- CuAu-ordered GaInSb2: PBEsol+D3(BJ) highest zone-centre vibration of the computed cell 214.8 cm⁻¹, energy of mixing from InSb and GaSb in the F-43m structure 14.36 meV/atom
- cubic silicon nitride: DFT (PBEsol) highest zone-centre vibration of the computed cell 953.1 cm⁻¹
- Ag2Na2STe (space group P4mm, tetragonal): DFT (PBEsol) highest zone-centre vibration of the computed cell 200.1 cm⁻¹
- Hg4Se3S (space group P-43m, cubic): DFT (PBEsol) highest zone-centre vibration of the computed cell 235.8 cm⁻¹, energy of mixing from HgS and HgSe in the F-43m structure 3.558 meV/atom
- Si5Ge3 (space group P-43m, cubic): SevenNet-0 (machine-learned potential) highest zone-centre vibration of the computed cell 367.6 cm⁻¹, energy of mixing from Ge and Si in the Fd-3m structure -9.170 meV/atom
- Cd3F2Cl4 (space group I4/mmm, tetragonal): r2SCAN meta-GGA highest zone-centre vibration of the computed cell 507.2 cm⁻¹
- cesium potassium thallium oxide CsKTl2O2 (space group P-1, triclinic): r2SCAN meta-GGA highest zone-centre vibration of the computed cell 371.1 cm⁻¹, energy of mixing from KTlO and CsTlO in the C2/m structure 14.01 meV/atom
- Cu6Br2FI3 (space group P31m, trigonal): DFT-LDA (remark: doubtful) highest zone-centre vibration of the computed cell 319.3 cm⁻¹
- CdZnGe2As4 (space group I-4, tetragonal): PET-OMAD-S (machine-learned potential) highest zone-centre vibration of the computed cell 261.6 cm⁻¹, energy of mixing from CdGeAs2 and ZnGeAs2 in the I-42d structure 7.514 meV/atom
- sodium tantalate (NaTaO3) (space group R3c, rhombohedral): MACE-MPA-0 (machine-learned potential) highest zone-centre vibration of the computed cell 928.5 cm⁻¹
- Ge4Se3S, two-dimensional crystal: DFT (PBE) highest zone-centre vibration of the computed cell 292.4 cm⁻¹, energy of mixing from GeSe and GeS as such sheets 3.510 meV/atom
- SnGeSi2O8 (space group C2): rigid-ion Morse (force field) highest zone-centre vibration of the computed cell 1075 cm⁻¹
- Mg-Al-Zn compound Mg5AlZn2 (space group Amm2, orthorhombic): SevenNet-l3i5 (machine-learned potential) highest zone-centre vibration of the computed cell 254.7 cm⁻¹
- CdMgGe2As4 (space group I-4, tetragonal): r2SCAN meta-GGA highest zone-centre vibration of the computed cell 294.9 cm⁻¹, energy of mixing from CdGeAs2 and MgGeAs2 in the I-42d structure -1.135 meV/atom
- cadmium mercury telluride CdHgTe2 (space group P-4m2, tetragonal): DFT (PBEsol) highest zone-centre vibration of the computed cell 148.0 cm⁻¹, energy of mixing from CdTe and HgTe in the F-43m structure 4.021 meV/atom
- aluminum gallium nitride AlGaN2 (space group P4/mmm, tetragonal): DFT (PBEsol) highest zone-centre vibration of the computed cell 641.3 cm⁻¹, energy of mixing from AlN and GaN in the Fm-3m structure 35.33 meV/atom
- Mg-In-Pt-Zn compound MgIn3Pt4Zn4 (space group Pmm2, orthorhombic): PET-MAD-S 1.6 (machine-learned potential) highest zone-centre vibration of the computed cell 288.6 cm⁻¹
- InAlSb2 (space group Pmn21): PET-OMAD-S (machine-learned potential) highest zone-centre vibration of the computed cell 299.0 cm⁻¹
- BaCaHf2O6 (space group I-42m): MACE-MPA-0 (machine-learned potential) highest zone-centre vibration of the computed cell 771.1 cm⁻¹
- ReRbN2F2 (space group C2/c, monoclinic): DFT (PBEsol) highest zone-centre vibration of the computed cell 1001 cm⁻¹
- LaY3Al4O12 (space group Im-3m): MACE-MPA-0+D3(BJ) (machine-learned potential) highest zone-centre vibration of the computed cell 791.7 cm⁻¹
- Sn3GeO8 (space group I-42m): DFT (PBE) highest zone-centre vibration of the computed cell 717.1 cm⁻¹
- B2AsSb (space group P3m1, trigonal): SevenNet-l3i5 (machine-learned potential) highest zone-centre vibration of the computed cell 697.7 cm⁻¹
- Mg3ZnO4 (space group Pm-3m): DFT (PBEsol) highest zone-centre vibration of the computed cell 511.7 cm⁻¹, energy of mixing from ZnO and MgO in the Fm-3m structure -6.373 meV/atom
- In2Al2AsPSb2 (space group Pm): revPBE+D3(BJ) highest zone-centre vibration of the computed cell 369.2 cm⁻¹
- 3C-SiC (space group F-43m): r2SCAN meta-GGA highest zone-centre vibration of the computed cell 833.3 cm⁻¹
- SnPbSe2 (space group P4/mmm): DFT (PBEsol) highest zone-centre vibration of the computed cell 102.2 cm⁻¹
- In2SbAs (space group P-4m2, tetragonal): revPBE highest zone-centre vibration of the computed cell 178.3 cm⁻¹, energy of mixing from InSb and InAs in the F-43m structure 21.29 meV/atom
- PbK2PBr (space group Cmmm, orthorhombic): DFT (PBE) (remark: doubtful: the k-mesh, or the interpolation on it, may be too coarse) highest zone-centre vibration of the computed cell 268.7 cm⁻¹
- Ag-Au compound AgAu3 (space group P-3m1, trigonal): PET-OMat-S (machine-learned potential) highest zone-centre vibration of the computed cell 148.4 cm⁻¹, energy of mixing from Au and Ag in the P63/mmc structure -30.27 meV/atom
- indium gallium oxide InGaO3 (space group R32, rhombohedral): DFT (PBE) highest zone-centre vibration of the computed cell 598.0 cm⁻¹
- SnTiSi2O8 (space group P3m1, trigonal): SevenNet-l3i5 (machine-learned potential) highest zone-centre vibration of the computed cell 1070 cm⁻¹